## c-Si, point defect Vac(Si), total spin moment of 1 μB in the -1 charge state and 0 μB in the -2 charge state
r2SCAN results
remark: the spin is unsure; a lower electronic state was found; such energies were too low in their lab check
vertical optical ionization energy, electron to the conduction band, initial charge state -2: 0.18 eV
vertical PL energy, valence band hole captured by the defect at q = -2: 0.60 eV

## ordered PtCd0.5Zn0.5 (space group P4/mmm)
r2SCAN + Boltzmann transport results
remark: this method missed its lab check
a-axis electron mean free path at 295 K, ρλ/ρ_ph: 33.4 nm
c-axis electron mean free path at 295 K, ρλ/ρ_ph: 35.9 nm
current-weighted average electronic mean free path in the a direction at 295 K: 36.0 nm
current-weighted electron mean free path along the c axis at 295 K: 37.9 nm

## elementary step Si3H8* + * → SiH3SiH2SiH2* + H* on Mo3Si(110) with Si termination
rev-vdW-DF2 results
remark: not checked against measurements; an adsorbate has partly split
energy of reaction with all species adsorbed separately: -0.06 eV

## AlN:Zn,Ti (12.5 and 12.5 cat%, respectively), layered hexagonal structure with the layers fixed flat, no applied stress, one SQS realization with cell contents Al36Zn6Ti6N48
PBEsol results
remark: the same calculation in HSE06 missed its lab check
theoretical electronic band gap (counting any defect levels): 0.48 eV

## bare Cu(111), reaction RuO4 → RuO3* + O* at a full inhibitor layer of pivalic acid (bound by tBuCOOH → C5H9O2* + ½ H2; 3.4 per nm²), 1.48 nm² cell, gas at 10 Pa
transition-state theory on rev-vdW-DF2//r2SCAN+rVV10 results
remark: not checked against measurements; from a constrained structure, not a true saddle; the inhibitors move aside, over an unknown barrier; with estimated vibrations
Arrhenius activation energy E_a with the adsorbed state as initial state, T = 250 °C: 0.90 eV
decadic logarithm of the rate coefficient in s⁻¹ for reaction out of the adsorbed state at 250 °C: 4.6
lg(k_rev/s⁻¹), T = 250 °C: 9.4
log10 of the forward turnover frequency in s⁻¹ at 250 °C, neglecting the reverse reaction: 4.1

## vitreous Si2N2O, reaction Si-N + H2O → Si-OH + H-N of one molecule with one Si-N bond, one scissile bond (1.87 Å) chosen for a low-lying product state, attacked Si centre bound to 1 O and 3 N, leaving-group N bound to 3 Si at 89° and 153° to the scissile bond
r2SCAN+rVV10 results
remark: a learned potential made the glass
ΔZPE of the pre-reaction complex (vs. free molecule + bare glass): 0.10 eV
ZPVE contribution to the reaction energy ΔE_r (w.r.t. the gas-phase reactant and guest-free glass): 0.15 eV

## Pbcn ZrO2 (100) slab in vacuum (5 cation layers), indexed with a = 5.0 Å, b = 5.6 Å, c = 5.2 Å, no adsorbates
PBEsol on r2SCAN+rVV10 geometries results
remark: not checked against measurements
polymorph energy of the bulk from which the slab was cut, measured from the monoclinic (P21/c) bulk: 159.5 meV per cation

## amorphous indium-gallium oxide (2:1 In:Ga), O atom (neighbours Ga at 1.88 Å (which has 5 O), In at 2.05 Å (6 O), In at 2.18 Å (6 O); 2.75 Å from the defect) at interstitial H (charge -1; as H on metal; nearest metals Ga at 1.5 Å, Ga at 2.6 Å, Ga at 2.9 Å, In at 2.9 Å and In at 3.3 Å)
LAK on r2SCAN geometries results
remark: such values missed their lab check; a learned potential made the glass; usually not the lowest form at this charge; includes a lasting rearrangement of the glass
C_Q(¹⁷O): 3.66 MHz
quadrupolar asymmetry parameter η_Q: 0.58

## SiO2(101) (α-cristobalite, single SiOH: 4.9 nm⁻²), O atom (in Cl2HfO; bonded to Hf; accepting an H bond from O) of the adsorbed product of the step O-HfCl3* + O → O-HfOCl2* + Cl (earlier: HfCl4 binds at O-H and loses Cl as HCl), areal coverage of 0.61 per square nanometer
PBEsol ΔSCF on r2SCAN+rVV10 geometries results
remark: not checked against measurements; the product may have lower forms; less sure, as electrons probably drifted into a level that the hole pulls down; about the mean of a spin-split line
O 1s CLS relative to O coordinated to 2 H in an isolated H2O molecule: -3.27 eV

## amorphous indium-gallium oxide (3:1 In:Ga), In atom (neighbours O at 2.03, 2.11, 2.15 and 2.27 Å; H at 1.83 Å; nearest metal Ga at 3.04 Å; 1.83 Å from the defect) at interstitial H (charge -1; as H on metal; nearest metals In at 1.8 Å, In at 2.0 Å, Ga at 2.4 Å, In at 2.9 Å and In at 3.5 Å)
r2SCAN results
remark: such values missed their lab check, which had only other elements; a learned potential made the glass; usually not the lowest form at this charge; includes a lasting rearrangement of the glass; the sign means little, as η is near 1
C_Q (e²qQ/h) of ¹¹⁵In: -287 MHz
quadrupolar asymmetry parameter η_Q: 0.90

## gaseous SbI2, name: antimony diiodide
binary-encounter-Bethe (BEB) theory on Hartree-Fock orbitals with an ωB97M-V threshold results
remark: not checked against measurements
total EI cross section (8 eV): 0.0197 Å²
total EI cross section (10 eV): 0.428 Å²
total EI cross section (12 eV): 2.05 Å²
total EI cross section (15 eV): 5.27 Å²
total EI cross section (20 eV): 9.20 Å²
total EI cross section (30 eV): 13.3 Å²

## reduced-density amorphous InGaZnO4 (ρ = 5.24 g cm⁻³), Zn atom (bonded to 4 O; 1.95 Å from the defect) at an O vacancy (charge +2; the missing O was bonded to 2 In, 1 Ga and 1 Zn; nearest metals Zn at 1.9 Å, Ga at 2.0 Å, In at 2.3 Å, In at 3.1 Å and In at 3.6 Å)
LAK on r2SCAN geometries results
remark: such values missed their lab check; a learned potential made the glass; includes a lasting rearrangement of the glass
⁶⁷Zn C_Q: 28.5 MHz

## SiFCH3 adsorbed on Si-terminated C54-TiSi2(111)
r2SCAN+rVV10//rev-vdW-DF2 results
remark: the same calculation in rev-vdW-DF2 missed its lab check
E_form using CH4, SiH4, HF and H2 gases as references: -1.44 eV

## Si2N• dangling-bond center near the nitrided SiO2/Si(110) interface, 0.3 Å into the amorphous SiO2 from interface 2, total charge 0, reaction: N-H → bare N + H in a nearby bond
RPBE results
remark: one path at one site in one model; not checked against measurements
activation energy of the forward reaction: 2.90 eV
barrier height for the reverse reaction: 0.88 eV
reaction energy: 2.02 eV

## amorphous In-Ga-Zn oxide (In:Ga:Zn = 1:3:6), O atom (bonded to 1 In, 1 Ga and 2 Zn; 3.26 Å from the defect) at an O vacancy (charge 0; the missing O was bonded to 1 In, 1 Ga and 2 Zn; nearest metals Ga at 1.7 Å, Zn at 1.7 Å, Zn at 1.9 Å, In at 2.8 Å and Ga at 3.5 Å)
LAK on r2SCAN geometries results
remark: such values missed their lab check; a learned potential made the glass
C_Q(¹⁷O): -2.16 MHz

## reaction of adsorbed PtF6 with adsorbed H to give adsorbed PtF5 and HF on silicon-terminated PtSi(011) (lattice constants b < a < c)
RPBE//rev-vdW-DF2 results
remark: this method puts whole depositions too far uphill
energy of reaction with all species adsorbed separately: -0.13 eV